{"compound": "polar orthorhombic (Pca21) ZrO₂ with Ga on 6.25% of the cation sites and compensating vacancies on 1.56% of the O sites", "system": "(001) film at +1% biaxial strain, one quasi-random Zr30Ga2O63 cell, uniform polarization reversal with the polar and spacer layers swapping roles", "method": "LDA", "remark": "not checked against measurements", "energy difference between the reversed and initial states at fixed dopant positions [meV per formula unit]": 19.7, "Psp (half the switching charge along c) [μC/cm2]": 42.1}
{"compound": "amorphous mixed oxide of indium, gallium and zinc in the atomic proportions 1:1:4", "system": "O atom (bonded to 1 In and 3 Zn; 3.94 Å from the defect) at an O vacancy with one H 2.1 Å away (charge -1; as H on metal; the missing O was bonded to 1 Ga and 2 Zn; the metals nearest to the vacant site are Ga at 1.5 Å, Zn at 1.6 Å, Zn at 1.9 Å, Ga at 3.3 Å and Zn at 3.4 Å)", "method": "HSE06 on r2SCAN geometries", "remark": "such values missed their lab check; a learned potential made the glass; it may ionize in a larger cell; metals trap two of the electrons, and in HSE06 such forms are almost never as stable as charge +1; the sign means little, as η is near 1", "¹⁷O C_Q [MHz]": -2.48}
{"compound": "Al", "space_group": "Fm3̄m", "system": "Heᵢ migration, under 1 bar of He, as if the solution stayed dilute and no compound formed", "method": "RPBE + harmonic transition-state theory on rescaled r2SCAN geometries and vibrations", "remark": "not checked against measurements; rough, as the barrier is comparable to kT", "common logarithm of the permeability coefficient in atoms per metre per second at 100 °C": -34.0, "common logarithm of the permeability coefficient in atoms per metre per second at 400 °C": -11.3, "common logarithm of the permeability coefficient in atoms per metre per second at 800 °C": -0.8}
{"compound": "zircon (ZrSiO₄)", "system": "defect pair of La substituting for Zr and a vacant O site, charge -2, spin 1/2, about Cs symmetry, nucleus: O with 1 Si at 1.72 Å and 2 Zr at 2.08 to 2.21 Å, 4.37 Å from the atom with the most spin, mean of 2 alike", "method": "HSE06", "¹⁷O isotropic hyperfine coupling constant [MHz]": -21.6, "anisotropic ¹⁷O hyperfine coupling constant b (A∥ = a + 2b) [MHz]": -1.87, "spin density integrated over the atom's Voronoi cell [electrons]": 0.015, "l = 0 projected spin population in the atom's PAW sphere [electrons]": 0.002, "p contribution to the site's PAW-sphere spin magnetisation [electrons]": 0.007}
{"compound": "ALD surface step N₂H₄* + I* → NH₂NH* + HI* on Mo(321) with 5.4 nm⁻² of preadsorbed I", "system": "1.11 nm² cell", "method": "RPBE//rev-vdW-DF2", "remark": "not checked against measurements; the layer rearranges into a higher form than its reference, and a lower one may exist", "ΔE of reaction with adsorbates at infinite separation [eV]": 0.60}
{"compound": "reaction of Ni(dmap)2 with CH₃ in the gas phase to form Ni(CH₃N(CH₃)CHCH(CH₃)O)(dmap) + CH₄", "system": "dmap: 1-dimethylamino-2-propoxide", "method": "ωB97M-V//ωB97X-D3(BJ) (ωB97X-V for some structures)", "remark": "this method missed its lab check on transition metals' reaction enthalpies; spin-contaminated", "ΔH of reaction at 298 K [kJ/mol]": -49.6, "free enthalpy of reaction ΔrG at 100 °C and 1 bar [kJ/mol]": -60.5, "free enthalpy of reaction ΔrG at 200 °C and 1 bar [kJ/mol]": -62.7, "free enthalpy of reaction ΔrG at 300 °C and 1 bar [kJ/mol]": -64.7, "free enthalpy of reaction ΔrG at 400 °C and 1 bar [kJ/mol]": -66.5}
{"compound": "a free-standing (010) film of 6 cation layers cut from non-polar orthorhombic (Pbcn) Hf0.5Zr0.5O2", "system": "indexed on a 4.9 × 5.7 × 5.2 Å cell, Hf and Zr in alternate planes, with 1 H2O taken up on each face per 26 Å² cell", "method": "one-shot HSE06 on r2SCAN+rVV10 orbitals and geometries", "remark": "not checked against measurements; it may have no barrier to the lower form; sensitive to the arrangement of H; only metastable; the k-mesh can miss a band edge", "electron affinity Eea of the termination with the higher vacuum energy [eV]": 2.10, "electron affinity (EA) on the lower-vacuum-level side [eV]": 1.56}
{"compound": "a-GaZnO (Ga:Zn = 1:1)", "system": "O atom (bonded to 2 Ga and 1 Zn; 3.10 Å from the defect) at interstitial H (charge +1; as a hydroxyl; nearest metals Zn at 2.5 Å, Ga at 2.5 Å, Zn at 2.5 Å, Zn at 2.6 Å and Ga at 2.8 Å)", "method": "r²SCAN", "remark": "not checked against measurements; a learned potential made the glass; includes a lasting rearrangement of the glass; without the cell's charged background, about 0.2 eV higher per unit of positive charge; with the core hole its sign may differ", "O 1s XPS binding energy shift (initial-state approximation) referenced to the mean of all O sites in the defect-free film [eV]": 0.01, "initial-state O 1s core-level binding energy shift relative to the same atom in the defect-free structure [eV]": 0.11}
{"compound": "Mg substituting for one Rh atom 0.7 Å beneath the stepped Rh(211) surface", "method": "rev-vdW-DF2", "perpendicular height of magnesium measured from the outermost atoms of the clean surface [Å]": -0.31, "off-site relaxation distance of magnesium [Å]": 0.43, "Mg–Rh NN distance [Å]": 2.70, "net Bader charge of Mg [e]": 1.46, "maximum relaxation distance of any host atom [Å]": 0.06}
{"compound": "4H-SiC", "system": "defect pair of a Si-on-C antisite and a vacant C site, on the quasi-cubic site of C and the quasi-cubic site of C, net spin 1 μB at charge -1 and 0 μB at charge -2", "method": "HSE06", "remark": "the same atoms are lower as another defect; it has rearranged away from the named sites; such values missed their lab check", "E(q = -1, Req of q = -2) − E(q = -1, Req of q = -1) [eV]": 0.61, "E(q = -2, Req of q = -1) − E(q = -2, Req of q = -2) [eV]": 0.69}
{"compound": "In₀.₅Ga₀.₅As(110) (clean surface)", "system": "O atom (bonded to O, and to As of the surface) of intact adsorbed O3, coverage 0.69 per nm²", "method": "r2SCAN on r2SCAN+rVV10 geometries", "remark": "the alloy is an ordered stand-in; at best metastable, as a reacted form is lower; less sure, as electrons probably drifted into a level that the hole pulls down", "O Bader charge (core-hole state, incl. hole charge) [e]": -0.35, "increase in the adsorbate's Bader electron population with the core hole (an overestimate of the charge transfer)": 0.59}
{"compound": "amorphous mixed oxide of indium, gallium and zinc in the atomic proportions 1:1:2", "system": "O atom (bonded to 3 In and 1 Zn; 3.51 Å from the defect) at interstitial H (charge +1; as a hydroxyl; nearest metals Ga at 2.5 Å, In at 2.6 Å, In at 2.7 Å, Ga at 2.9 Å and Zn at 3.0 Å)", "method": "LAK on r2SCAN geometries", "remark": "such values missed their lab check; a learned potential made the glass", "¹⁷O C_Q [MHz]": -2.20}